Computed values

Crystal; Symmetry; Case; Theory; Net spin moment of the cell [μB]; Largest spin moment on one atom [μB]; Largest orbital moment on one atom, in size [μB]
GdBiO₃; Cm, No. 8; substitutional N on the O site (site 4 of 4), 16.7% N-doped; PBEsol+SOC; 14.9; 6.736; 0.019